tetragonal AgCuHgSnTe4 (space group I-4, No. 82), at a pressure of 4 GPa by HSE12s -> calculated band gap 0.48 eV
orthorhombic MgNiZn (space group Imma, No. 74) by HSE06 -> calculated band gap 0.00 eV
monoclinic FrK2I2Br (space group Cm, No. 8) by HSE06 -> calculated band gap 4.61 eV
anatase-type zirconium dioxide by HSE06 -> calculated band gap 5.59 eV [expt.: ZrO2 (phase not stated): band gap 5.8 eV]